Simulation summary

| Compound | Space group | Case | Functional | Result |
|---|---|---|---|---|
| monoclinic N1 Ti1 V1 | P2$_{1}$/c | (001) slab, 8.6 Å thick film | r2SCAN | nearest-neighbor distance averaged over all atoms 1.958 Å; slab thickness d between the centres of the outermost atoms 7.353 Å; minimum distance between any two atoms 1.856 Å |
| Ti3VC2P2 | P3m1 | (11-20) surface, 6.2 Å film | r2SCAN | nearest-neighbor distance averaged over all atoms 2.113 Å; slab thickness d between the centres of the outermost atoms 5.288 Å; minimum distance between any two atoms 1.943 Å |
| WTiO4 | Pmc21 | (110) surface, 7.2 Å film | r2SCAN | nearest-neighbor distance averaged over all atoms 1.820 Å; slab thickness d between the centres of the outermost atoms 5.836 Å; minimum distance between any two atoms 1.771 Å |
| monoclinic I1 Rh1 Se1 | P2$_{1}$/m | ultrathin sheet, 2-layer-thick film | HSE06+D3 | nearest-neighbor distance averaged over all atoms 2.516 Å; distance between the outermost atomic planes 9.474 Å; mean spacing of neighbouring layers 6.374 Å |
| La4YSn3 | I4/mcm | (101) surface, 11.1 Å film | r2SCAN | nearest-neighbor distance averaged over all atoms 3.207 Å; slab thickness d between the centres of the outermost atoms 9.737 Å; minimum distance between any two atoms 3.042 Å |
| tetragonal Cu2 S4 Si1 Sr1 | I$\bar{4}$2m | (100) slab, 6.1 Å thick film | HSE06 | nearest-neighbor distance averaged over all atoms 2.293 Å; slab thickness d between the centres of the outermost atoms 5.670 Å; minimum distance between any two atoms 2.118 Å |
| LaAuN | P4/nmm | (100) surface, 9.1 Å film | r2SCAN | nearest-neighbor distance averaged over all atoms 2.302 Å; slab thickness d between the centres of the outermost atoms 7.133 Å; minimum distance between any two atoms 2.152 Å |
| monoclinic Hf1 O4 V1 | P2$_{1}$/c | (001) slab, 9.7 Å thick film | r2SCAN | nearest-neighbor distance averaged over all atoms 1.870 Å; slab thickness d between the centres of the outermost atoms 9.348 Å; minimum distance between any two atoms 1.711 Å |
| monoclinic Nb1 S8 Sn3 | P2/m | ultrathin sheet, 2-layer-thick film | r2SCAN+D3(BJ) | nearest-neighbor distance averaged over all atoms 2.515 Å; distance between the outermost atomic planes 9.080 Å; mean spacing of neighbouring layers 5.917 Å |
| tetragonal Mo1 N1 Ta1 | P4/nmm | (110) slab, 8.7 Å thick film | r2SCAN | nearest-neighbor distance averaged over all atoms 2.148 Å; slab thickness d between the centres of the outermost atoms 6.729 Å; minimum distance between any two atoms 2.076 Å |
| tetragonal Ca1 Cu4 Zn2 | I4/mmm | (101) slab, 7.8 Å thick film | r2SCAN | nearest-neighbor distance averaged over all atoms 2.477 Å; slab thickness d between the centres of the outermost atoms 6.003 Å; minimum distance between any two atoms 2.357 Å |
| LiTiSi2O6 | C2/c | (001) surface, 7.4 Å film | r2SCAN | nearest-neighbor distance averaged over all atoms 1.672 Å; slab thickness d between the centres of the outermost atoms 6.488 Å; minimum distance between any two atoms 1.559 Å |
| CaMgIn | Pnma | (100) surface, 7.7 Å film | r2SCAN | nearest-neighbor distance averaged over all atoms 2.988 Å; slab thickness d between the centres of the outermost atoms 5.955 Å; minimum distance between any two atoms 2.850 Å |
| tetragonal Cs1 Nb1 Te4 Tl2 | I$\bar{4}$2m | (001) slab, 13.5 Å thick film | HSE06 | nearest-neighbor distance averaged over all atoms 2.957 Å; slab thickness d between the centres of the outermost atoms 12.07 Å; minimum distance between any two atoms 2.596 Å |
| CoSe2 | P-3m1 | sheet, 1 layer | r2SCAN+rVV10 | nearest-neighbor distance averaged over all atoms 2.356 Å; distance between the outermost atomic planes 2.761 Å; lattice parameter along the a axis 3.307 Å |
| AuBiO2 | P21/m | (001) surface, 11.8 Å film | r2SCAN | nearest-neighbor distance averaged over all atoms 2.057 Å; slab thickness d between the centres of the outermost atoms 9.643 Å; minimum distance between any two atoms 2.013 Å |